Calculations on SrY2S3 (P-3m1) (P3m1 order with 33% unlike pairs) with r2SCAN-L (remark: doubtful: it includes the strain energy of another functional's geometry) yield an energy relative to the P3̄m1 ordering with 33% unlike pairs of 5.967 meV atom⁻¹.

Calculations on Au2 Ca1 Se2 (#164) with PET-OMAD-S (machine-learned potential) yield a B0 of 50 GPa.

With DFT (PBEsol), we obtain for Al3 Mn2 Ni1 (#123) a volume of 12.3 A^3/atom.

With PET-MAD-S 1.6 (machine-learned potential), we obtain for In6 N1 P3 Sb2 (#156) a B0 of 59 GPa.